First-principles data

formula	case	method	remark	¹¹⁵In nuclear quadrupole coupling constant (C_Q) [MHz]
am-InGaZnO4	In atom (bonded to 4 O; 3.01 Å from the defect) at an O vacancy (charge +2; the missing O was bonded to 2 In and 1 Zn; nearest metals In at 2.2 Å, Ga at 2.4 Å, Zn at 2.7 Å, Ga at 3.0 Å and In at 3.0 Å)	HSE06 on r²SCAN geometries	such values missed their lab check, which had only other elements; a learned potential made the glass	446